[rVV10] AgNO2 (silver(I) nitrite) (Imm2), +2.4% [100] uniaxial strain, lateral dimensions fixed: mean electron effective mass = 1.72 m_e
[PBE+D3(BJ)] Cu7InO4 (C2/m) (remark: doubtful: the gap is so narrow that the bands may be inverted): mean electron effective mass = 0.14 m_e
[DFT-r2SCAN] Mg2GeO4 (P-3m1), +1.6% uniaxial strain along [11-20]: mean electron effective mass = 0.39 m_e
[DFT-r2SCAN] ordered Sc0.5Al0.5N (P4/mmm), (110) plane strained biaxially by -0.8%: mean electron effective mass = 0.28 m_e
[rev-vdW-DF2] Ge4SSe2Te (Pm) (remark: doubtful): mean electron effective mass = 0.24 m_e
[DFT-PBEsol] SrTiO3 (Imma): mean electron effective mass = 0.58 m_e; vs observed: SrTiO3 (Pm-3m): electron mass 1.3 m_e (density-of-states, degenerate n-type, Schottky barrier tunnelling)
[GFN1-xTB (tight binding)] WS2 (P63/mmc), +0.75% uniaxial strain along [1-100] (remark: doubtful): mean electron effective mass = 0.58 m_e
[rSCAN] BiN4O4Ta3 (Cm) (remark: doubtful): mean electron effective mass = 2.16 m_e
[PBEsol+D3(BJ)] AlGaIn2S6 (R3): mean electron effective mass = 0.11 m_e
[DFT-PBE] Pb6SeTe5 (P2/m), under +4.5% shear between [100] and [001]: mean electron effective mass = 0.13 m_e
[DFT-PBE] Br3Cl3Cs2Pb2 (Pmmm): mean electron effective mass = 0.21 m_e
[DFT-PBEsol] vacancy-ordered double perovskite rubidium hexachlorostannate(IV) (Fm-3m): mean electron effective mass = 0.47 m_e
[r2SCAN+rVV10] SnGeO3 (C2/m), +0.75% biaxial strain in the (001) plane: mean electron effective mass = 0.34 m_e
[LAK] AgCLiS3 (Cc): mean electron effective mass = 1.97 m_e
[DFT-PBEsol] Cu2S (P43212), +1% uniaxial strain along [110]: mean electron effective mass = 0.29 m_e
[DFT (LDA)] Mg3SeTe2 (P-6m2): mean electron effective mass = 0.34 m_e
[DFT-r2SCAN] chalcopyrite ZnSnP2 (I-42d): mean electron effective mass = 0.10 m_e
[DFT-PBEsol] AlB3N3P (Cm), (001) plane strained biaxially by +1% (remark: doubtful): mean electron effective mass = 0.74 m_e
[r2SCAN+D3(BJ)] Bi2In4SeTe8 (Cm) (remark: doubtful: the gap is so narrow that the bands may be inverted): mean electron effective mass = 0.19 m_e
[DFT-PBE] BaC2MgO6 (R-3c), external pressure of 12 GPa: mean electron effective mass = 1.01 m_e
[GLLB-SC] BiClCuSb (P3m1), external pressure of 2 GPa (remark: doubtful): mean electron effective mass = 0.47 m_e
[LAK] H2INaO2 (Cmcm), at the lattice parameters of NaIO2F2: mean electron effective mass = 0.68 m_e
[optB88-vdW] Al6As2InSb5 (Imm2): mean electron effective mass = 0.11 m_e
[PBE+D4] Cu6S2HCl (C2) (remark: doubtful): mean electron effective mass = 0.36 m_e
[DFT-PBE] anatase TiO2 (I41/amd): mean electron effective mass = 0.61 m_e; vs observed: electron mass 1 m_e (anatase, smallest effective mass, slightly oxygen-deficient)
[DFT-r2SCAN] Ga5P2As3 (Imm2): mean electron effective mass = 0.08 m_e
[DFT-PBEsol] Sb2S3 (antimony(III) sulfide), freestanding sheet, isotropic in-plane strain of +0.75%: mean electron effective mass = 0.21 m_e
[DFT-PBEsol] CsTlTiF6 (P3m1), -3% uniaxial strain along [11-20] (remark: doubtful): mean electron effective mass = 6.73 m_e
[DFT-r2SCAN] AgCs6CuO2 (P-6m2), (0001) plane strained biaxially by -1%: mean electron effective mass = 0.63 m_e
[DFT-r2SCAN] Mg3ScGaO6 (R3m), +2.25% shear strain between [1-100] and [0001]: mean electron effective mass = 0.51 m_e
[DFT-PBE] AlGaInN5Sc2 (Cm), (001) plane strained biaxially by +1.5%: mean electron effective mass = 0.56 m_e
[DFT-PBEsol] Cd4MgSe2Te3 (I-4m2), uniaxially strained by +0.75% along [110]: mean electron effective mass = 0.07 m_e